Formula; Symmetry; Theory; Net magnetic moment [μB/atom]
ClF5Rb2Tc; I4mm, No. 107; r²SCAN; 0.00
CrRu2Sb; Fm-3m, No. 225; r²SCAN; 0.00